| formula | space group | method | result |
|---|---|---|---|
| antifluorite sodium oxide | - | r2SCAN+U | G-modulus 35 GPa; Young's modulus E 85 GPa |
| Zr3WN6(110) | Cmc21 | DFT (r2SCAN) | surface formation energy 0.96 J m⁻² |